DFT results

CoPtGeSi in P2_1 by PBE => heat of formation -0.3 eV per atom
SrCH2O3Cl in C2/m by PBE (remark: doubtful: it includes the strain energy of another functional's geometry) => heat of formation -1.7 eV per atom
Al5Sb2PAs2 in Cm by BLYP+D3(BJ) (remark: doubtful: it includes the strain energy of another functional's geometry) => heat of formation -0.5 eV per atom
Cs4HfZrBr12 in R-3m by r2SCAN (remark: doubtful: it includes the strain energy of another functional's geometry) => heat of formation -2.0 eV per atom